When the recoil ejection of Cu from the surface of (111)-oriented copper with 18.2 × 10¹⁴ hydrogen atoms/cm² added to its bare surface (Cu given 5.688 eV along the outward surface normal, 9 Cu-Cu and 3 Cu-H bonds to the rest of the surface, Δz = 0.85 Å below the highest atom, 0.66 nm² cell, 0 K, single run) is calculated with r2SCAN molecular dynamics, the restoring force on Cu at 126.15 fs is 0.72 eV/Å and the restoring force on Cu at 167.95 fs is 0.24 eV/Å.